Calculated properties

compound	symmetry	case	theory	remark	result
Au on S's site in free-standing monolayer 1T-SnS2	-	-	HSE06	-	equilibrium charge state at midgap 1 e; largest stable q (signed) 1 e; minimum stable defect charge q_min 0.00 e
reaction Pt(acac)* → Pt(CH3C(O)CHC(CH2)O)* + H* on Pt(111)	-	acac: acetylacetonate	r2SCAN+rVV10//rev-vdW-DF2	the same calculation in rev-vdW-DF2 missed its lab check	activation barrier relative to the adsorbed reactant 0.58 eV
amorphous In-Ga-Zn oxide (In:Ga:Zn = 10:1:1)	-	In atom (bonded to 4 O; to 5 O without the defect; 2.30 Å from the defect) at an O vacancy (charge +2; the missing O was bonded to 3 In; nearest metals In at 2.1 Å, In at 2.3 Å, In at 2.5 Å, In at 2.9 Å and In at 3.4 Å)	r2SCAN	not checked against measurements; a learned potential made the glass; without the cell's charged background, about 0.2 eV higher per unit of positive charge; with the core hole its sign may differ	initial-state ΔBE(In 1s) vs. the In mean in the defect-free film 0.56 eV; In 1s binding energy shift without final-state effects, relative to the same atom in the absence of the defect 0.31 eV
(Ca, Hf)-codoped w-Al0.75Sc0.25N with Ca on 2.08% and Hf on 2.08% of cation sites	-	no applied stress, one SQS realization with cell contents Al34Sc12HfCaN48	r2SCAN	-	open-circuit longitudinal sound velocity along the c axis 8.99 km s⁻¹
La2Al2I	P63/mmc	r2SCAN structure	r2SCAN + SOC	without dispersion, so weakly bound layers or chains may lie too far apart	ballistic-limit conductance per cross-sectional area, current crossing the (0001) plane 0.0880 ×10¹⁵ S/m²; ballistic-limit conductance per cross-sectional area, current crossing the (10-10) plane 0.297 ×10¹⁵ S/m²; ballistic-limit conductance per cross-sectional area, current crossing the (11-20) plane 0.304 ×10¹⁵ S/m²; ballistic-limit conductance per cross-sectional area, current crossing the (10-11) plane 0.291 ×10¹⁵ S/m²
gas-phase reaction RuCp2 + Si(NH2)4 → Ru(NH2)Cp + Si(NH2)3(cyclo[CHCHCHCHCH])	-	second reactant: a molecular model of an amino group; surface modeled: silicon nitride	transition-state theory with Eckart tunneling on ωB97M-V//ωB97X-D3(BJ)	not checked against measurements; another of the model's groups binds in the highest saddle, which may lie too low	base-10 logarithm of the high-pressure-limit probability of reaction per collision at 100 °C -44.9; base-10 logarithm of the high-pressure-limit probability of reaction per collision at 200 °C -35.8; base-10 logarithm of the high-pressure-limit probability of reaction per collision at 300 °C -30.4; base-10 logarithm of the high-pressure-limit probability of reaction per collision at 400 °C -26.6
3C-SiC	F-43m	interstitial Ar, in the lowest form on its migration path	r2SCAN	not checked against measurements	lowest eigenvalue of the elastic dipole tensor in charge state 0 (positive for lattice expansion) 11.3 eV; P2 (q = 0), elastic dipole tensor eigenvalue with P1 ≤ P2 ≤ P3 (positive for expansion) 13.4 eV; largest principal value of the elastic dipole tensor in charge state 0 (positive for lattice expansion) 57.7 eV
gas-phase reaction MoCl4(OiPr) → MoCl3(OiPr) + Cl	-	-	a collision-limit estimate on CCSD(T)//PBE0-D3(BJ)	not checked against measurements	upper-limit estimate of log10(k∞ / s⁻¹) at T = 200 °C -8.5; upper-limit estimate of log10(k∞ / s⁻¹) at T = 300 °C -4.1; upper-limit estimate of log10(k∞ / s⁻¹) at T = 400 °C -1.0
NH2/NH-terminated a-Si3N4 (4.3 NH2 nm⁻², 4.3 NH nm⁻²)	-	Hf atom (bonded to 4 F, and to 2 N of the surface) of intact adsorbed HfF4, adsorbed at an areal density of 0.86/nm²	HSE06 ΔSCF on r2SCAN+rVV10 geometries	its lab check passed, but had no case like this; one small patch, and a learned potential made the glass; the surface is metastable, as it has a lower form; its calibration, in a metal, may not carry over; less sure for a transition metal in a compound	Hf 4f7/2 XPS peak position on a binding-energy scale zeroed at the adsorbate-free surface's vacuum level and calibrated with one measured line 21.22 eV
cubic (zinc blende) GaN with 4.17% cation substitution by Mg and 4.17% anion substitution by O	-	no applied stress, one SQS realization with cell contents Ga46Mg2N46O2	r2SCAN	not checked against measurements	lattice parameter a 4.505 Å
α-cristobalite SiO2(101) with 4.9 Q³ silanols/nm²	-	C atom (in C6H16NSi; bonded to 3 H and C; one of 2 alike) of the adsorbed product of the step O-H* + SiMe3(NEt2) → O-SiMe2(NEt2)* + CH4, adsorbed at an areal density of 0.61/nm²	PBEsol ΔSCF on r2SCAN+rVV10 geometries	not checked against measurements; the product may have lower forms	core-level C 1s binding-energy shift (relative to C bonded to 3 H and C in gaseous SiMe3(NEt2)) 0.08 eV
W(110) (clean surface)	-	reaction C4H11OSi* → CH3* + C3H8OSi* at a full inhibitor layer of methoxytrimethylsilane (bound by SiMe3(OMe) → SiC4H11O* + ½ H2; 2.7 per nm²), in-plane cell area 1.48 nm²	transition-state theory on r2SCAN+rVV10	this method missed its lab check on layers' densities and losses; a product that is written as adsorbed lies loose; other bonds change too; some of the layer's molecules broke further as it was packed; the products may lie far above their lowest places	base-10 logarithm of the reverse rate coefficient in s⁻¹ at 250 °C 5.4
gas-phase reaction Al(CH3CH(CH2)CH3)Cl2 → Al(CH3)Cl2 + CH3CHCH2	-	-	rev-vdW-DF2//PBE0-D3(BJ)	the same calculation in ωB97M-V missed its lab check on main-group barriers	single-step activation enthalpy at 298 K 131.7 kJ/mol
gas-phase dissociative ionization e⁻ + Sb(OEt)3 → Sb(OEt)2 + OEt⁺ (rearranged) + 2 e⁻	-	-	ωB97M-V//ωB97X-D3(BJ)	not checked against measurements	thermodynamic threshold (T = 0 K) 9.48 eV
CH3Cl adsorbed on Rh(211)	-	-	rev-vdW-DF2	this method missed its lab check on binding energies	free energy of adsorption with harmonic vibrational contributions at 200 °C and 10 Pa 0.23 eV; free energy of adsorption with harmonic vibrational contributions at 300 °C and 10 Pa 0.44 eV; free energy of adsorption with harmonic vibrational contributions at 400 °C and 10 Pa 0.66 eV
Si:B (Fd-3m, [B] = 2.3×10²⁰ cm⁻³, 0.463% of Si sites)	-	neutral dopants in a periodic supercell, undoped r2SCAN lattice parameters	r2SCAN	-	mean lattice strain Δa/a on cell relaxation -0.139 %; doping-induced linear strain coefficient β (ε = βN) -6.04 Å³
Si(100)-2×1 fully covered by F-Si-Si-F dimers	-	one impact of a neutral 35 eV Ar atom, incident along the normal, aimed at a point 0.1 Å from the highest Si atom, on a line that passes 0.59 Å from F 1.5 Å above the top and 0.10 Å from Si at the top, slab at 0 K	r2SCAN molecular dynamics	not checked against measurements; one trajectory, not a mean	KE of reflected Ar 0.81 eV; final-to-initial energy ratio of scattered Ar 2.3 %; final polar angle of the scattered Ar atom relative to the surface normal 14 deg; scattering angle θ of reflected argon (from the direction of incidence) 166 deg
gas-phase dissociation InCl3(py) → InCl3 + pyridine	-	py: pyridine	B2GP-PLYP-D3(BJ)//ωB97X-D3(BJ)	not checked against measurements	D_0 1.51 eV
amorphous indium gallium zinc oxide (In:Ga:Zn = 2:1:1 in atomic ratio) with interstitial hydrogen	-	171-atom model no. 2	HSE06	a learned potential made the glass; not checked against measurements; the RPA puts such levels lower in energy	level depth EC − ε(+1/-1) with each charge at its own most stable site (charge -1 limited to the hydride form) -0.92 eV; Ec − E(+1/-1), lowest-energy site for each charge state -0.44 eV
Pd7P3	No. 148	relaxed using the r2SCAN functional	HSE06	-	ballistic-limit conductance per cross-sectional area, current crossing the (0001) plane 0.365 ×10¹⁵ S/m²; ballistic-limit conductance per cross-sectional area, current crossing the (10-10) plane 0.322 ×10¹⁵ S/m²; ballistic-limit conductance per cross-sectional area, current crossing the (11-20) plane 0.320 ×10¹⁵ S/m²; ballistic-limit conductance per cross-sectional area, current crossing the (10-11) plane 0.353 ×10¹⁵ S/m²
W2As3	No. 12	r²SCAN geometry, b < c < a setting	r2SCAN + SOC + Boltzmann transport with a constant mean free path	the same calculation in r2SCAN missed its lab check; a component's sign depends on the scattering that is assumed	ordinary RH at 295 K (low-field limit, directional average, negative if electron-like) -0.933 ×10⁻¹⁰ m³/C
MoP	No. 187	freestanding (10-10) thin film (t = 0.84 nm), non-symmetric slab, 6 layers of atoms, phosphorus-terminated upper face decorated with ordered chlorine adatoms at an areal density of 9.7 nm⁻²	PBEsol on rescaled r2SCAN geometries	not checked against measurements; the adsorbed atoms are so close that they probably repel and overlap	energy of adsorption per chlorine atom from 1/2 Cl2, negative when bound, neglecting zero-point vibrations -1.22 eV
gas-phase ion-pair formation e⁻ + SiH(NMe2)3 → Si(NMe2)3⁺ + H⁻ + e⁻	-	-	PBE0-D3(BJ)//ωB97X-D3(BJ)	not checked against measurements	thermodynamic threshold (T = 0 K) 8.19 eV
non-crystalline In–Ga–Zn oxide with [In]:[Ga]:[Zn] = 1:1:4	-	Zn atom (neighbours O at 1.88, 2.01 and 2.02 Å; H at 1.63 Å; nearest metal Zn at 2.72 Å; 1.63 Å from the defect) at an O vacancy holding one H (charge -1; as H on metal; the missing O was bonded to 1 Ga and 2 Zn; nearest metals Zn at 1.6 Å, Zn at 1.7 Å, Zn at 2.1 Å, Zn at 2.2 Å and Zn at 3.3 Å)	r2SCAN	such values missed their lab check; a learned potential made the glass; it may ionize in a larger cell; metals trap two of the electrons, and in HSE06 such forms are almost never as stable as charge +1; includes a lasting rearrangement of the glass	C_Q (e²qQ/h) of ⁶⁷Zn 17.8 MHz; η (EFG) 0.83